formula, space group, system, theory, electronic DOS in a window of about ±0.4 eV centered on the Fermi energy [states/eV per atom], spin polarization near the Fermi level [%], total spin magnetic moment of the cell [Bohr magnetons], maximum local spin moment [Bohr magnetons]
tetragonal Ga2CuRh2MnTi2, #115, "neutral Mn-on-Ga antisite, 32-atom supercell", BEEF-vdW, 0.485, 4.72, 4.137, 3.520